Computed values

Crystal & Theory & Remark & Dielectric constant κ (static) \\
\hline
Zn₀.₆₆Zr₀.₂₆Sn₀.₀₈Ox glass & r²SCAN & a learned potential made the glass & 15.111 \\